orthorhombic Sb2Se3 [Pnma], O interstitial (O(i))
functional: HSE06
remark: a lower state may be missing; this method missed its lab check
ε(2+/0) − Ev: 0.38 eV
Ec − ε(2+/0): 1.06 eV
ε(0/2-) − Ev: 0.62 eV
Ec − ε(0/2-): 0.82 eV

β-Si3N4, P–vacancy defect pair (P(Si)–Va(N)), at the N site with 3 Si neighbors (average distance 1.74 Å), spin moment 1 μB in the -1 charge state and 0 μB in the -2 charge state
functional: r²SCAN
remark: one charge is never the lowest (negative U); this method missed its lab check
ε(-/2-) − Ev: 3.63 eV
Ec − ε(-/2-): 1.36 eV

c-BN, Ag interstitial (Ag(i))
functional: DD-RSH-CAM
remark: a lower state may be missing; not converged with the cell's size; less sure for a partly filled d or f shell; this method missed its lab check
ε(3+/2+) − Ev: 0.43 eV
Ec − ε(3+/2+): 6.11 eV

alpha-Al2O3 [R-3c], Pb-for-Al substitution (Pb(Al)), total magnetization (μB): 1 for q = 0, 0 for q = -1
functional: r²SCAN
remark: this method missed its lab check
ε(0/-) − Ev: 3.55 eV
Ec − ε(0/-): 3.60 eV

HfSiO4 [I41/amd], Ti–vacancy defect pair (Ti(Hf)–Va(O)), ground-state structure at each charge state q
functional: HSE06
remark: not checked against measurements
ε(+/0) − Ev: 3.83 eV
pressure coefficient of ε(+1/0) − EV: -61 meV/GPa
pressure derivative of the (+1/0) level depth below the conduction-band minimum: 86 meV/GPa

rutile SnO2 [P42/mnm], Mg on Sn's site, net spin 2 μB at charge 0 and 1 μB at charge -1
functional: DD-r2SCAN
ε(0/-) − Ev: 1.62 eV
Ec − ε(0/-): 2.37 eV

rhombohedral BaTiO3 [R3m], Be on Ba's site
functional: HSE06
remark: the carriers may be the host's own; a charge may not be stable; the host's gap is unsure
ε(2+/0) − Ev: 1.09 eV
Ec − ε(2+/0): 3.07 eV

monoclinic HfO2, Ti–H defect pair (Ti(Hf)–H(i)), total magnetic moment 0 μB for q = -1 and 1 μB for q = -2, metastable configuration at q = -2
functional: HISS
remark: one charge is never the lowest (negative U); the pair isn't bound at some charges; this method missed its lab check
ε(-/2-) − Ev: 4.67 eV
Ec − ε(-/2-): 1.91 eV

HfZrO4 [Cmmm], Re on Zr's site
functional: DD-RSH-CAM
remark: spin-orbit coupling matters here, and is left out; less sure for a partly filled d or f shell
ε(0/-) − Ev: 5.16 eV
Ec − ε(0/-): 1.36 eV
ε(-/2-) − Ev: 5.86 eV
Ec − ε(-/2-): 0.66 eV

4H-SiC, N–vacancy defect pair (N(C)–Va(Si)), C_h–Si_k site pair, total magnetization 2 μ_B (q = -1) and 1 μ_B (q = -2)
functional: DD-r2SCAN
ε(-/2-) − Ev: 2.47 eV
Ec − ε(-/2-): 1.03 eV

α-GeSe, Pd interstitial (Pd(i))
functional: G₀W₀@r2SCAN + r2SCAN+rVV10 relaxation energies
remark: a lower state may be missing; less sure for a partly filled d or f shell; a charge may not be stable; not converged with the cell's size; not checked against measurements
ε(2+/+) − Ev: 0.22 eV
ε(+/0) − Ev: 0.36 eV

Al7BN8 [Cm], Fe on Al's site, an ordered alloy, on the 4b site with 4 N neighbours at a mean 1.90 Å
functional: r2SCAN with HSE06 band edges
remark: less sure for a partly filled d or f shell; the carriers may be the host's own; a charge may not be stable; the host's gap may be too narrow; this method missed its lab check
ε(-/2-) − Ev: 4.63 eV
Ec − ε(-/2-): 0.46 eV

hexagonal La2O3 [P-3m1], Y–vacancy defect pair (Y(La)–Va(O)), ground-state structure at each charge state q
functional: DD-r2SCAN
remark: its two charges lie on unlike sites or axes; not checked against measurements
ε(2+/+) − Ev: 4.35 eV
pressure coefficient of ε(+2/+1) − EV: 6 meV/GPa
pressure derivative of the (+2/+1) level depth below the conduction-band minimum: -3 meV/GPa

monoclinic ZrO2 [P21/c], Ag on Zr's site, net spin 1 μB at charge 0 and 0 μB at charge -1
functional: DD-r2SCAN
remark: one charge is never the lowest (negative U); the same atoms are lower as another defect
ε(0/-) − Ev: 1.50 eV
Ec − ε(0/-): 4.51 eV

interstitial Ga atom in low-density a-SiO2, averaged over cells with only the lowest-energy site of each counted
functional: PBEsol on r2SCAN geometries
remark: not checked against measurements; the glass is a bond-switching model
ε(+/0) − Ev: 4.54 eV

one Ni interstitial in hydrogenated amorphous silicon carbide, a-SiC:H, at 42% H, averaged over cells with only the lowest-energy site of each counted
functional: r2SCAN+rVV10 on r2SCAN geometries
remark: not checked against measurements; the glass is a bond-switching model
ε(2+/0) − Ev: 0.04 eV
ε(0/-) − Ev: 2.11 eV

C-type Y2O3, vacant Y site (Va(Y)), at the Y site with 6 O neighbors (average distance 2.28 Å), spin moment 3 μB in the +2 charge state and 2 μB in the +1 charge state
functional: HSE06
remark: the spin is unsure
ε(2+/+) − Ev: 0.68 eV
Ec − ε(2+/+): 4.98 eV

quartz-type GeO2, S-for-O substitution (S(O)), total magnetization (μB): 1 for q = +1, 0 for q = 0
functional: HISS
remark: the same atoms are lower as another defect; this method missed its lab check
ε(+/0) − Ev: 2.21 eV
Ec − ε(+/0): 4.71 eV

cubic diamond (C), Li at a substitutional site (Li(C)), total magnetization (μB): 2 for q = -1, 1 for q = -2
functional: HISS
remark: this method missed its lab check
ε(-/2-) − Ev: 3.68 eV
Ec − ε(-/2-): 2.34 eV

luzonite Ga3AlAs4 [P-43m], Sb on Al's site, an ordered alloy
functional: DD-RSH-CAM
ε(2+/+) − Ev: 0.97 eV
Ec − ε(2+/+): 0.92 eV
ε(+/0) − Ev: 1.35 eV
Ec − ε(+/0): 0.54 eV

rutile TiO2, Ca-for-Ti substitution (Ca(Ti))
functional: DD-RSH-CAM
ε(0/2-) − Ev: 1.07 eV
Ec − ε(0/2-): 3.05 eV

alpha-SnO [P4/nmm], vacant O site (Va(O)), total magnetization (μB): 1 for q = +1, 0 for q = 0
functional: HSE06
remark: one charge is never the lowest (negative U)
ε(+/0) − Ev: 0.21 eV
Ec − ε(+/0): 0.46 eV

rhombohedral LaAlO3 [R-3c], vacant Al site (Va(Al)), total magnetization (μB): 1 for q = -2, 0 for q = -3
functional: r²SCAN
remark: one charge is never the lowest (negative U); this method missed its lab check
ε(2-/3-) − Ev: 0.34 eV
Ec − ε(2-/3-): 4.05 eV

diamond cubic Si, Au–Cr defect pair (Au(Si)–Cr(i)), ground-state structure at each charge state q
functional: DD-r2SCAN
remark: the spin is unsure
ε(+/0) − Ev: 0.26 eV
pressure coefficient of ε(+1/0) − EV: -5 meV/GPa
pressure derivative of the (+1/0) level depth below the conduction-band minimum: -12 meV/GPa

zinc-blende GaAs [F-43m], Cr-for-Ga substitution (Cr(Ga)), ground-state structure at each charge state q
functional: DD-r2SCAN
ε(+/0) − Ev: 0.22 eV
pressure coefficient of ε(+1/0) − EV: 0 meV/GPa
pressure derivative of the (+1/0) level depth below the conduction-band minimum: 114 meV/GPa
lab value: GaAs (F-43m): defect level above the valence band 0.4 eV (for Cr, donor, substitutional, absorption photoionization)

Pb2ZrTiO6 [R3m], Ag-for-Zr substitution (Ag(Zr))
functional: DD-RSH-CAM
remark: less sure for a partly filled d or f shell
ε(3+/2+) − Ev: 0.81 eV
Ec − ε(3+/2+): 3.61 eV
ε(2+/2-) − Ev: 0.88 eV
Ec − ε(2+/2-): 3.54 eV
ε(2-/3-) − Ev: 1.07 eV
Ec − ε(2-/3-): 3.35 eV

wurtzite AlN [P63mc], Hf–Sc defect pair (Hf(Al)–Sc(Al)), ground-state structure at each charge state q
functional: HSE06
remark: its two charges lie on unlike sites or axes; not checked against measurements
ε(0/-) − Ev: 5.16 eV
pressure coefficient of ε(0/-1) − EV: 2 meV/GPa
pressure derivative of the (0/-1) level depth below the conduction-band minimum: 42 meV/GPa

tetragonal PbTiO3 [P4mm], Ir-for-Pb substitution (Ir(Pb))
functional: G₀W₀@r2SCAN + r2SCAN relaxation energies
remark: spin-orbit coupling matters here, and is left out; less sure for a partly filled d or f shell; the host's gap is unsure; not converged with the cell's size; not checked against measurements
ε(0/-) − Ev: 1.49 eV

wurtzite GaN [P63mc], In on Ga's site next to interstitial N, net spin 1 μB at charge +2 and 2 μB at charge +1
functional: HISS
remark: the pair isn't bound at some charges; this method missed its lab check
ε(2+/+) − Ev: 0.63 eV
Ec − ε(2+/+): 3.43 eV

InGaZnO4 [P2/m], Li–F defect pair (Li(Zn)–F(i)), cation-ordered cell, M = 4 μB at charge +2, M = 3 μB at charge +1
functional: DD-r2SCAN
remark: the same atoms are lower as another defect
ε(2+/+) − Ev: 0.66 eV
Ec − ε(2+/+): 3.42 eV

corundum-type Ga2O3, Ag interstitial (Ag(i))
functional: HSE06
remark: a lower state may be missing; less sure for a partly filled d or f shell; the host's gap may be too narrow; this method missed its lab check
ε(3+/2+) − Ev: 1.38 eV
Ec − ε(3+/2+): 3.25 eV
ε(2+/+) − Ev: 1.84 eV
Ec − ε(2+/+): 2.79 eV

sphalerite ZnSe, P-for-Se substitution (P(Se)), total magnetization (μB): 0 for q = +1, 1 for q = 0
functional: HSE06
ε(+/0) − Ev: 0.21 eV
Ec − ε(+/0): 2.21 eV